Calculated properties

Calculations on triclinic FeMo$_{3}$S$_{4}$ (P$\bar{1}$, no. 2) with DFT (r2SCAN) yield a hole mass 39° off the ab-plane normal of 1.5 m_0, a hole effective mass at 40° from the b axis of 3.6 m_0 and a m$_{h}$* (46° from c) of 4.1 m_0. Calculations on RbCuTe (C2/m) with r2SCAN + SOC yield a r²SCAN bandgap including SOC of 0.97 eV. Calculations on hexagonal Cs$_{6}$PbS$_{4}$ (P6$_{3}$mc, no. 186) with hybrid DFT (HSE06) yield a calculated smallest direct band-gap energy E$_{g}$,dir of 2.53 eV, a calculated band gap with SOC of 2.41 eV and a calculated lowest direct energy gap with spin–orbit effects of 2.42 eV. With DFT (r2SCAN), we obtain for tetragonal N$_{5}$TiZr$_{4}$ (I4/m, no. 87) a CIE 1976 lightness of 93, a colour parameter a* of -2, a colour coordinate b* of 18 and a chroma C* of 18. With DFT (r2SCAN), we obtain for orthorhombic IrNb$_{2}$Ta$_{3}$ (Cmmm, no. 65) an ε$_{1}$ at 633 nm of -4.5 and an imaginary part of the dielectric function at 633 nm of 28. With DFT (r2SCAN), we obtain for monoclinic Pd$_{8}$SbSi$_{2}$ (C2/m, no. 12) a 400–700 nm absorption cross section per volume of a sphere in water in the small-particle limit of 19 μm²/μm³ and a 700–1350 nm absorption cross section per volume of a sphere in water in the small-particle limit of 6.1 μm²/μm³. Calculations on tetragonal AlAsS$_{4}$ (I$\bar{4}$, no. 82) with r2SCAN+rVV10 yield an average Bader charge of Al of 2.33 e, an average Bader charge of As of 1.19 e and an average Bader charge of S of -0.88 e. With r2SCAN+rVV10 shifted to the HSE06 gap, we obtain for trigonal Ag$_{2}$As$_{2}$BaSr (P$\bar{3}$m1, no. 164) a n$_{o}$(589 nm) of 4.23 and a refractive index along the c axis at 589 nm of 3.99. Calculations on orthorhombic Hf$_{4}$N$_{6}$Zr (Cmcm, no. 63) with DFT (r2SCAN) yield an average Bader volume per Hf atom of 10.7 Å³, an average Bader volume per Zr atom of 11.3 Å³ and an average Bader volume per N atom of 12.8 Å³. With DFT (r2SCAN), we obtain for monoclinic Ba$_{2}$NbO$_{6}$Sr (C2/m, no. 12) a Nb–O nearest-neighbor distance of 1.99 Å, a Sr–O nearest-neighbor distance of 2.44 Å and a Ba–O nearest-neighbor distance of 2.68 Å. Calculations on trigonal Bi$_{2}$O$_{6}$Zn (P$\bar{3}$1m, no. 162) with DFT (r2SCAN) yield a non-SOC r2SCAN band gap of 0.12 eV. Experimentally, Bi2O6Zn (P42/mnm) has an optical gap of 1.7 eV (diffuse reflectance). With DFT (r2SCAN), we obtain for tetragonal Au$_{2}$Pd$_{5}$Sn (I4/mmm, no. 139) a spectral reflectance R(λ) at 450 nm of 57 %, a spectral reflectance R(λ) at 550 nm of 63 %, a spectral reflectance R(λ) at 633 nm of 67 % and a spectral reflectance R(λ) at 650 nm of 67 %.